First-principles data

Compound	Functional	Remark	log10 k∞ (s⁻¹), upper bound, 200 °C	log10 k∞ (s⁻¹), upper bound, 300 °C	log10 k∞ (s⁻¹), upper bound, 400 °C
gas-phase reaction HfCl(OH)3 → HfCl(OH)2 + OH	a collision-limit estimate on ωB97M-V//PBE0-D3(BJ)	not checked against measurements	-42.4	-32.0	-24.7
gas-phase reaction MgCl(NiPr2) → MgCl + NiPr2	a collision-limit estimate on ωB97M-V//PBE0-D3(BJ)	not checked against measurements	-15.0	-9.2	-5.1